Simulation summary

Task: estimate the PBEsol result for neutral nitrogen at an interstitial site in SrRh2Ga2 (space group I4/mmm) (25-site supercell, all Δμ = 0 relative to the elemental phases).
Answer: formation energy E_f 0.6 eV

Q: What does PBEsol give for Cs2PdSe2 (space group Immm)?
A: The V/N is 31 Å^3/atom.

Q: What does r2SCAN give for H substituting for O (site 5 of 5) in BaTiO3 (space group C2221) (1 in 18)?
A: The lattice parameter a is 5.755 Å, the cell length b is 9.939 Å, the unit-cell parameter c is 13.99 Å, the average distance from the impurity site to the 2 nearest atoms is 2.176 Å and the ΔV/V (per-atom volumes) is 0.141 %.

Q: What does PET-OMat-S (machine-learned potential) give for neutral boron at an interstitial site in SrNi3Si2 (space group P63/mmc) (36-site supercell, all Δμ = 0 relative to the elemental phases)?
A: The formation energy E_f is 1.3 eV.

Task: estimate the r2SCAN+D3(BJ)-ATM result for the Ti3Mo5(010) surface (space group C2/m) (film thickness 4.5 Å).
Answer: work function Φ 4.6 eV

Q: What does HSE06 give for neutral sulfur on the selenium site (3-fold site) in a sheet of Sb6S4Se2Te3 (calculated in a cell of 30 atoms)?
A: The calculated max. energy gap near EF is 1.014 eV and the calculated HOMO-LUMO gap is 1.014 eV.

Task: estimate the r2SCAN result for a film, in (11-20) orientation, of TlCdInBr6 (approximately 10 Å thick, with I on the outermost Br sites).
Answer: calculated lowest direct band-gap energy E_dir 2.849 eV

Q: What does r2SCAN+SOC give for Sr2PdAg3Sb4 (space group P-4m2)?
A: The DOS near EF (about ±0.4 eV) is 0.364 states/eV per atom.

Task: estimate the r2SCAN result for the ZrNb2C3(010) surface (space group Immm) (film thickness 6.8 Å).
Answer: average nearest-neighbour interatomic distance 2.202 Å, slab thickness between the outermost nuclei 4.626 Å and smallest interatomic separation 2.099 Å

Task: estimate the r2SCAN+D3(BJ) result for BaSrTe2 (space group R-3m).
Answer: heat of formation -2.1 eV/atom

Q: What does HSE06 give for the diiron silicide(10-10) surface (space group P-62m) (film thickness 5.6 Å)?
A: The work function Φ is 4.7 eV.

Task: estimate the r2SCAN+rVV10 result for a neutral Se vacancy (4-fold site) in CrRh2Se4 (space group P-1) (28-atom cell, from the pure elements) (remark: doubtful: it includes the strain energy of another functional's geometry).
Answer: formation energy E_f 2.6 eV

Task: estimate the LDA result for a neutral vacant yttrium site (7-fold site) in Y4Ir4Ga (space group C2/m) (27-site supercell, all Δμ = 0 relative to the elemental phases) (remark: doubtful: it includes the strain energy of another functional's geometry).
Answer: formation energy E_f 4.7 eV

Task: estimate the HSE12s result for the (010) surface of Sc3CoCu2 (space group Cmmm) (13.4 Å film).
Answer: DOS near EF (about ±0.2 eV) 0.583 states/eV per atom and spin polarization P close to the Fermi level -1.89 %

Q: What does r2SCAN+rVV10 give for CoSn8 (space group P-62m) (remark: doubtful: it includes the strain energy of another functional's geometry)?
A: The heat of formation is 0.1 eV/atom.

Task: estimate the PBEsol result for BaSrCuSi2O7 (space group P21).
Answer: bulk modulus K 91 GPa

Q: What does PET-MAD-S 1.6 (machine-learned potential) give for bromine incorporated on the sulfur sublattice (site 4 of 4) in Ta2CuS4 (space group P3m1) (on 1 of 16 sublattice sites) (remark: doubtful: it includes the strain energy of another functional's geometry)?
A: The substitution energy E_sub is 1.4 eV.

Task: estimate the r2SCAN+D3(BJ) result for the (110) surface of ScAgCuIn (space group F-43m) (6.9 Å film).
Answer: surface energy γ 1.6 J/m²

Task: estimate the r2SCAN+rVV10 result for hydrogen incorporated on the oxygen sublattice (4-fold site) in polar orthorhombic hafnia (space group Pca21) (with 12.5% hydrogen).
Answer: total magnetic moment per cell 1 μ_B and largest local magnetic moment (spin contribution) 0.197 μ_B

Task: estimate the HSE06 result for the La3Co(100) surface (space group Pnma) (film thickness 3.5 Å).
Answer: work function Φ 2.6 eV

Task: estimate the PBEsol result for molybdenum incorporated on the cobalt sublattice in fluorite-type cobalt disilicide (on 1 of 8 sublattice sites).
Answer: substitution energy E_sub 2.2 eV

Task: estimate the rev-vdW-DF2 result for the MgGa(11-20) surface (space group P-6m2) (film thickness 6.3 Å) (remark: doubtful).
Answer: DOS near EF (about ±0.2 eV) 0.417 states/eV per atom

Task: estimate the r2SCAN+rVV10 result for magnesium incorporated on the molybdenum sublattice in dimolybdenum carbide (space group P-31m) (on 1 of 18 sublattice sites).
Answer: DOS near EF (about ±0.4 eV) 0.545 states/eV per atom

Task: estimate the r2SCAN+rVV10 result for ordered Ga0.2Al0.8P0.4As0.6 (space group I-4m2) (remark: doubtful).
Answer: effective mass of electrons 0.33 m0

Q: What does PBEsol give for Ti2TaMn (space group P4/mmm) (remark: without LO-TO splitting)?
A: The maximum zone-center phonon frequency (no LO-TO splitting) is 301 cm-1.

Task: estimate the PBEsol0 result for Y2Ni2O7 (space group Fd-3m).
Answer: calculated max. energy gap near EF 2.487 eV and calculated HOMO-LUMO gap 2.487 eV

Task: estimate the HSE06 result for La2Y3LuO9 (space group P3m1).
Answer: calculated max. energy gap near EF 5.536 eV and calculated HOMO-LUMO gap 5.536 eV

Task: estimate the MACE-MPA-0 (machine-learned potential) result for a neutral vacant rhodium site (site 1 of 4) in Mn2Rh9Cu (space group P4/mmm) (48-site supercell, all Δμ = 0 relative to the elemental phases).
Answer: formation energy E_f 1.7 eV

Q: What does rev-vdW-DF2 give for bismuth incorporated on the tellurium sublattice in PtSeTe (space group P-3m1) (with 12.5% bismuth)?
A: The DOS near EF (about ±0.4 eV) is 0.343 states/eV per atom.

Q: What does HSE06 give for ordered Sc2Cd0.5Zn0.5O4 (space group F-43m)?
A: The calculated max. energy gap near EF is 4.802 eV and the calculated HOMO-LUMO gap is 4.802 eV.

Task: estimate the HSE06 result for the ordered Mg0.2Hg0.6Zn0.2Te(11-20) surface (space group R3m) (film thickness 9.1 Å).
Answer: ionisation energy 5.6 eV

Task: estimate the rev-vdW-DF2 result for SnTi2Se6 (space group P-31m).
Answer: single-crystal elastic constant C33 34.39 GPa, single-crystal elastic constant C44 12.90 GPa, highest zone-center phonon frequency of the computed cell 272.6 cm-1 and ν_VRH 0.291